Calculated properties

| compound | space group | system | theory | Bader charge on Ge for defect charge state q = +1 [e] | Bader charge on Ge for defect charge state q = 0 [e] |
|---|---|---|---|---|---|
| luzonite Ga<sub>0.75</sub>Al<sub>0.25</sub>As | P-43m, #215 | Ge<sub>Al</sub> defect, ordered alloy | r2SCAN | 0.54 | 0.48 |